1. reaction SiH3CH3* → CH3* + SiH3* on Si-terminated IrSi(011) (axes b < a < c) precovered with 2.5 CH2CHCH2 per nm², lateral cell area: 1.57 nm²: rev-vdW-DF2 d(C–Si) at the transition state for the bond being cleaved 2.50 angstrom, magnitude of the TS imaginary frequency with the slab atoms held fixed 287 cm^-1, net QTAIM charge on the adsorbate in the transition state 0.18 e, ΔZPE‡ (forward) -0.09 eV
2. reaction SiH3CH3* → CH3* + SiH3* on Si-terminated CoSi2(111) precovered with 5.4 CH3 per nm², lateral cell area: 1.12 nm²: rev-vdW-DF2 (remark: the surface itself rearranges) d(C–Si) at the transition state for the bond being cleaved 2.19 angstrom, magnitude of the TS imaginary frequency with the slab atoms held fixed 471 cm^-1, net QTAIM charge on the adsorbate in the transition state -0.14 e, ΔZPE‡ (forward) -0.05 eV